{"compound": "cubic iridium", "space_group": "No. 225", "system": "Ge randomly substituted for Ir, 2.9 per 100 lattice sites", "method": "PBEsol", "typical Ge–Ge NN distance [Å]": 4.50, "typical nearest-neighbor distance from Ge to Ir [Å]": 2.67, "typical Ir–Ir NN distance [Å]": 2.70}